PBEsol predicts that Pb at the Ag position (Pb_Ag) (next to 12 Ag) in Cu2Ag3 (R-3m) (1 in 21) (remark: doubtful) has a substitution energy of 0.59 eV.
r2SCAN gives Zn at the Pd position (Zn_Pd) (11-fold site) in Pd5VAs (P4/mmm) (1 in 20) a density of states within about 0.4 eV of the Fermi level of 0.540 states/eV per atom, a spin polarisation near the Fermi level of 49.38 %, a net spin moment of the cell of 9.369 μB and a largest spin moment on one atom of 2.176 μB.